Calculated properties

Crystal, Symmetry, Case, Functional, Result
CdGa₅Al₅O₁₆, Cm, "zinc atom occupying a gallium lattice site (site 3 of 4), 1 in every 5 substituted", HISS, theoretical largest energy gap near the Fermi level 4.271 eV; theoretical gap between the highest occupied and lowest unoccupied levels 0.339 eV; total spin magnetic moment of the cell 1 Bohr magnetons; maximum local spin moment 0.405 Bohr magnetons
SnGeO₄, Pmmm, "bismuth atom occupying a tin lattice site (site 2 of 2), 1 in every 6 substituted", HSE06, theoretical largest energy gap near the Fermi level 1.311 eV; theoretical gap between the highest occupied and lowest unoccupied levels 0.000 eV
Ca₄IrO₆, R-3c, -, LDA, theoretical largest energy gap near the Fermi level 2.375 eV; theoretical gap between the highest occupied and lowest unoccupied levels 0.000 eV
Cs₂AsBr₅, I4mm, -, GW (G0W0@r2SCAN), theoretical largest energy gap near the Fermi level 4.503 eV; theoretical gap between the highest occupied and lowest unoccupied levels 4.503 eV
MgHgSe2, P21/m, "neutral Mg vacancy, 32-atom cell", HSE06, theoretical largest energy gap near the Fermi level 1.073 eV; theoretical gap between the highest occupied and lowest unoccupied levels 0.000 eV
SrTlSCl, R3m, -, vdW-DF3-opt1, theoretical largest energy gap near the Fermi level 2.652 eV; theoretical gap between the highest occupied and lowest unoccupied levels 2.652 eV
monoclinic KLuW₂O₈, -, "zirconium atom occupying a lutetium lattice site, 1 in every 4 substituted", r²SCAN, theoretical largest energy gap near the Fermi level 3.467 eV; theoretical gap between the highest occupied and lowest unoccupied levels 0.000 eV
Mg5Zn3O8, P2/m, -, r²SCAN, theoretical largest energy gap near the Fermi level 3.705 eV; theoretical gap between the highest occupied and lowest unoccupied levels 3.705 eV